Simulation summary

CsCl-type RbBr in Pm-3m, (110) surface, 11.5 Å film by GGA-PBE -> electron affinity 1.2 eV
orthorhombic GeSiO4(010) slab in Cmmm, 15.3 Å film by HSE06@PBE -> electron affinity 4.8 eV
Al2PAs in R3m, (11-20) surface, 3.9 Å film by PBE0@PBE -> electron affinity 3.1 eV
rhombohedral InGaO3(0001) slab in R-3, 18.8 Å film by DFT-LDA -> electron affinity 5.1 eV
B1 YN(110) slab, 20.8 Å film by HSE06@PBE (remark: doubtful: the step to a band edge, which was taken from another method's bands, may not hold here) -> electron affinity 2.5 eV
β-GaS in P63/mmc, 2D sheet, 2 layers by PBE+D3(BJ) -> electron affinity 3.9 eV
1T-PtSe2 in P-3m1, 2D sheet, 1 layer by r²SCAN -> electron affinity 4.4 eV
orthorhombic WMoTe4 in Pmmn, 2D sheet, 1 layer by DFT-LDA -> electron affinity 3.9 eV